Computed values

Task: estimate the r2SCAN+rVV10 shifted to the HSE06 gap result for CsAlP2Se4S3 (#5).
Answer: principal index of refraction at λ = 589 nm with vibration direction 21° from c 2.30, RI at 589 nm (along b) 2.49 and index of refraction at 13° to the a-axis for a wavelength of 589 nm 2.54

Task: estimate the r2SCAN+rVV10 shifted to the HSE06 gap result for C9H8N2O7 (#43).
Answer: a-axis refractive index at 589 nm 1.67, RI at 589 nm (along b) 1.72 and n (E ∥ c, λ = 589 nm) 1.60

Q: What does r2SCAN shifted to the HSE06 gap give for Na3Ca3AlP4 (#186)?
A: The RI at 589 nm (polarization ⊥ c) is 2.85 and the n (E ∥ c, λ = 589 nm) is 2.90.

Q: What does r2SCAN+rVV10 shifted to the HSE06 gap give for GdI2 (#194)?
A: The RI at 589 nm (polarization ⊥ c) is 3.14 and the n (E ∥ c, λ = 589 nm) is 2.36.

Q: What does r2SCAN+rVV10 shifted to the HSE06 gap give for Tl2TcI2Br4 (C2/m)?
A: The n (E ∥ c, λ = 589 nm) is 2.87, the refractive index at 589 nm normal to the bc plane is 2.90 and the RI at 589 nm (along b) is 3.01.

Task: estimate the r2SCAN shifted to the HSE06 gap result for Sr2BiScO6 (R-3).
Answer: RI at 589 nm (polarization ⊥ c) 2.08 and n (E ∥ c, λ = 589 nm) 2.05

Q: What does r2SCAN+rVV10 shifted to the HSE06 gap give for C22H28I4N4O2PtS2 (#2)?
A: The principal index of refraction at λ = 589 nm with vibration direction 29° from c is 1.91, the index of refraction at 34° to the a-axis for a wavelength of 589 nm is 2.10 and the n (λ = 589 nm, E at 30° to b) is 2.92.

Q: What does r2SCAN shifted to the HSE06 gap give for BaLaAlO4 (#11)?
A: The RI at 589 nm (along b) is 1.84, the index of refraction at 44° to the a-axis for a wavelength of 589 nm is 1.87 and the principal index of refraction at λ = 589 nm with vibration direction 26° from c is 1.89.

Q: What does r2SCAN+rVV10 shifted to the HSE06 gap give for Rb2MnS2 (#72)?
A: The a-axis refractive index at 589 nm is 2.00, the RI at 589 nm (along b) is 1.99 and the n (E ∥ c, λ = 589 nm) is 2.12.

Q: What does r2SCAN+U+rVV10 shifted to the HSE06 gap give for NaTiBr4 (#10)?
A: The index of refraction at 36° to the a-axis for a wavelength of 589 nm is 1.91, the RI at 589 nm (along b) is 2.01 and the principal index of refraction at λ = 589 nm with vibration direction 37° from c is 2.10.

Q: What does r2SCAN+rVV10 shifted to the HSE06 gap give for α-Tl2TeO3 (#50)?
A: The a-axis refractive index at 589 nm is 2.48, the RI at 589 nm (along b) is 2.50 and the n (E ∥ c, λ = 589 nm) is 2.51.

Q: What does r2SCAN shifted to the HSE06 gap give for Na2CuAs (#63)?
A: The a-axis refractive index at 589 nm is 2.86, the RI at 589 nm (along b) is 3.85 and the n (E ∥ c, λ = 589 nm) is 2.21.

In the lab, CdO (monteponite (halite type), Fm-3m) shows a refractive index of 2.49 (at 589 nm). In the lab, CdO (rock salt) shows a refractive index of 2.49.
Q: What does r2SCAN shifted to the HSE06 gap give for CdO (P63/mmc)?
A: The RI at 589 nm (polarization ⊥ c) is 2.19 and the n (E ∥ c, λ = 589 nm) is 2.45.

Q: What does r2SCAN+rVV10 shifted to the HSE06 gap give for C32H24N2O14Rh2 (#2)?
A: The principal index of refraction at λ = 589 nm with vibration direction 31° from c is 1.75, the n (λ = 589 nm, E at 36° to b) is 1.77 and the index of refraction at 5° to the a-axis for a wavelength of 589 nm is 2.11.

Q: What does r2SCAN+rVV10 shifted to the HSE06 gap give for Tl2Bi2US6 (#12)?
A: The principal index of refraction at λ = 589 nm with vibration direction 31° from c is 2.84, the RI at 589 nm (along b) is 3.00 and the index of refraction at 13° to the a-axis for a wavelength of 589 nm is 3.03.

Q: What does r2SCAN shifted to the HSE06 gap give for SrVOF5 (#57)?
A: The a-axis refractive index at 589 nm is 1.72, the RI at 589 nm (along b) is 1.70 and the n (E ∥ c, λ = 589 nm) is 1.63.